Simulation summary

When a potassium atom occupying a barium lattice site in Ba2SrGa in P4/mmm (1-in-16 replacement) is calculated with SevenNet-0 (machine-learned potential), the substitution energy E_sub is 0.73 eV.
When a neutral Cu-on-Zr antisite in ZrTiCu2Si4 in P4mm (32-atom cell) is calculated with r²SCAN+rVV10+SOC, the density of electronic states g(E) within roughly 0.4 eV on either side of the Fermi level is 0.346 states/eV per atom.
We ran DFT-r2SCAN on Al substituting for Cu in delafossite ScCuO2 in R-3m (1 in 7) and found that its cell parameter a is 3.237 angstrom, its lattice parameter c is 16.87 angstrom, its average of the 2 shortest interatomic distances from the doping site is 1.756 angstrom and its ΔV/V (per-atom volumes) is 0.619 %.
When a (10-10) slab of Pd3Au3Ga2 in P-62m (film thickness 18.3 Å) is calculated with DFT-PBEsol, the surface energy is 1.34 J m⁻².
We ran DFT-PBEsol on Zr2PdGe2 in P4/mbm and found that its C44 is 109.2 GPa, its Poisson's ratio (Hill) is 0.277, its polycrystalline longitudinal sound velocity is 5.585 km/s, its vt (polycrystal) is 3.103 km/s and its elastic Debye temperature θD is 396.7 K.
We ran r²SCAN+D3(BJ)-ATM on a neutral vacancy on the hydrogen sublattice (site 1 of 3) in LiH3NI in P21 (24-site supercell) and found that its total magnetic moment per cell is 1 Bohr magnetons.
When Fe2TiO5 (ferric titanate) in C2/c is calculated with r²SCAN+rVV10, the maximum atom-resolved spin moment is 3.830 Bohr magnetons.
We ran SOGGA on ZrCuGeAs in P4/nmm and found that its density of electronic states g(E) within roughly 0.4 eV on either side of the Fermi level is 0.226 states/eV per atom.
When a (010) slab of TiRu6Si5 in Cmmm (film thickness 18.7 Å) is calculated with r²SCAN+SOC, the work function is 4.93 eV.
When an atomically thin sheet of CaC12 in P6/mmm (1 layer thick) is calculated with DFT (LDA), the work function is 3.85 eV.
When tetragonal zircon BVO is calculated with DFT-r2SCAN, the C44 is 36.98 GPa, the Poisson's ratio (Hill) is 0.364, the polycrystalline longitudinal sound velocity is 5.308 km/s, the vt (polycrystal) is 2.457 km/s and the elastic Debye temperature θD is 339.0 K.
When a slab model of the (10-10) surface of Mg2Co3Ga (around 8 Å in thickness, indices relative to the ordered structure's axes, outermost Co exchanged for Ru) is calculated with DFT-HSE06 (remark: doubtful), the work function is 3.78 eV.
When Hf7PdN8 in Cm (short dopant–dopant distance) is calculated with DFT-HSE06 (remark: doubtful: it includes the strain energy of another functional's geometry), the energy change ΔE on forming the pair from isolated defects is -0.541 eV.
When Ge substituting for Fe (next to 8 Fe) in Fe11Si5 in Pm-3m (1 in 22) is calculated with DFT-PBEsol, the density of electronic states g(E) within roughly 0.4 eV on either side of the Fermi level is 0.678 states/eV per atom, the spin polarisation in the vicinity of the Fermi level is 37.12 %, the total magnetic moment per cell is 20.03 Bohr magnetons and the maximum atom-resolved spin moment is 2.607 Bohr magnetons.
When a (100) slab of Ni2HfGe2 in I4/mmm (film thickness 3.8 Å) is calculated with HISS, the calculated E_gap is 0.00 eV.
We ran TASK on BaSrMnO4 in I4mm and found that its maximum atom-resolved spin moment is 3.041 Bohr magnetons.